We ran r²SCAN on MgZnW$_2$O$_8$ (space group P2, monoclinic) ((001)-plane biaxial strain: +2%) and found that its calculated band gap is 3.41 eV.